reduced-density amorphous InGaZnO4 (ρ = 5.24 g cm⁻³), Ga atom (bonded to 4 O; 2.70 Å from the defect) at interstitial H (charge -1; as H on metal; nearest metals Zn at 1.6 Å, Zn at 2.6 Å, Ga at 2.7 Å, Zn at 3.1 Å and In at 3.1 Å) by LAK on r2SCAN geometries (remark: such values missed their lab check; a learned potential made the glass; usually not the lowest form at this charge) → C_Q (e²qQ/h) of ⁷¹Ga 18.2 MHz